ordered Hf₀.₅Ti₀.₅O₂ (No. 113) was studied in r²SCAN (remark: doubtful), where its CBM effective mass equals 3.92 mₑ.